r²SCAN run on Sc4Co3Ni (space group P4/mmm) finished: reflectivity (450 nm) = 46 %, reflectivity (550 nm) = 43 %, reflectivity (633 nm) = 44 %, reflectivity (650 nm) = 44 %